Relaxed structures from a DFT study of the aqueous cleavage of the Si-N bond of Si(CH3)(OH)2-NHSiH3 (a cluster model of SiCN) by HF with H3PO4; 3 further explicit waters, its parts already together

They can include metastable forms and fragments. Learned potentials proposed many of the starting structures.

The reactants' complex (1 C, 1 F, 19 H, 1 N, 9 O, 1 P and 2 Si atoms, singlet), relaxed in B3LYP-D4 in a continuum of water:
34
pbc="F F F"
C -2.382 0.698 2.366
Si -0.81 0.253 1.537
O 0.106 1.514 1.055
O 0.062 -0.78 2.437
N -1.213 -0.648 -0.015
Si -1.88 -2.338 0.048
F -0.376 2.593 -1.197
O 1.235 -0.929 -1.301
P 1.813 0.126 -2.192
O 2.392 -0.449 -3.552
O 3.012 0.878 -1.525
O 0.784 1.146 -2.738
O -2.682 1.287 -1.445
O 2.258 -1.597 1.132
O 2.864 1.13 1.012
H -2.174 1.262 3.29
H -2.994 1.331 1.705
H -2.964 -0.199 2.629
H -0.086 1.996 0.19
H 0.902 -1.151 2.048
H -1.851 -0.027 -0.581
H -2.989 -2.334 1.02
H -0.771 -3.21 0.474
H -2.341 -2.653 -1.317
H 0.288 1.787 -2.047
H -0.321 -0.697 -0.577
H 3.044 -1.163 -3.443
H 2.967 0.997 -0.499
H -1.92 1.915 -1.403
H -3.381 1.695 -0.912
H 2.632 -2.487 1.219
H 1.975 -1.496 0.19
H 1.913 1.368 1.12
H 2.891 0.184 1.27

The products' complex (1 C, 1 F, 19 H, 1 N, 9 O, 1 P and 2 Si atoms, singlet), relaxed in B3LYP-D4 in a continuum of water:
34
pbc="F F F"
C 3.051 0.41 1.47
Si 1.517 1.41 1.355
O 1.169 1.711 -0.212
O 0.225 0.806 2.159
N 0.765 -0.651 -1.823
Si 1.204 -0.803 -3.574
F 1.762 2.832 2.103
O -3.274 -0.217 1.046
P -2.183 -1.081 0.274
O -2.961 -2.457 0.02
O -0.985 -1.312 1.168
O -1.903 -0.504 -1.088
O 1.187 -2.618 0.164
O -1.345 2.212 -0.875
O -2.2 2.087 1.831
H 3.877 0.899 0.931
H 2.886 -0.583 1.023
H 3.35 0.272 2.521
H -2.932 0.665 1.382
H -0.209 -0.028 1.804
H 1.088 -1.45 -1.226
H 0.639 0.382 -4.247
H 2.677 -0.836 -3.64
H 0.593 -2.061 -4.043
H -1.319 1.771 2.138
H -1.602 1.275 -1.046
H -3.138 -2.973 0.825
H 0.932 -3.518 -0.087
H 0.232 1.981 -0.463
H 0.379 -2.228 0.584
H -1.759 2.405 -0.009
H 1.134 0.211 -1.374
H -2.582 2.6 2.56
H -0.276 -0.609 -1.651

An intermediate (1 C, 1 F, 19 H, 1 N, 9 O, 1 P and 2 Si atoms, singlet), relaxed in B3LYP-D4 in a continuum of water:
34
pbc="F F F"
C -1.557 -0.143 -3.51
Si -0.87 -0.74 -1.886
O -1.9 -1.381 -0.737
O 0.776 -0.472 -1.551
N -1.141 0.992 -0.915
Si -0.083 2.379 -1.347
F -0.467 -2.337 -2.483
O -0.461 0.177 1.815
P 0.676 -0.783 1.951
O 0.235 -2.281 1.847
O 1.407 -0.719 3.327
O 1.798 -0.533 0.87
O 0.691 -3.64 -0.312
O -0.163 2.727 2.753
O 1.754 1.621 4.316
H -2.24 -0.903 -3.921
H -2.103 0.809 -3.439
H -0.739 -0.012 -4.236
H -2.042 -2.336 -0.815
H 1.366 -1.095 -2.004
H -1.008 0.768 0.091
H 0.231 2.31 -2.788
H 1.132 2.295 -0.516
H -0.825 3.625 -1.05
H 1.442 -0.453 -0.068
H 0.186 3.299 2.053
H 0.406 -2.781 0.974
H 0.351 -4.543 -0.213
H 0.274 -3.292 -1.129
H 1.567 0.219 3.72
H -0.307 1.847 2.325
H -2.132 1.242 -1.005
H 1.114 2.161 3.781
H 2.633 1.972 4.102
